the 180-degree domain wall lying in (100) in ferroelectric Pca21 ZrO2 (with the tetragonal pattern reversed and the polar layers in register, strained across the polar axis by 0% along a and +3% along b) was studied in r2SCAN+rVV10, where its mean bond length of Zr (inside a domain) equals 2.175 Å, its mean bond length of Zr (at the wall) equals 2.181 Å and its mean bond length of Zr (at the moving wall's transition state) equals 2.175 Å.